DFT results

[GW (G0W0 from HSE06)] CdZn₄SSe₄ (space group #119): theoretical Eg = 2.64 eV
[DFT-LDA] Pt₂As (space group #139): theoretical Eg = 0.00 eV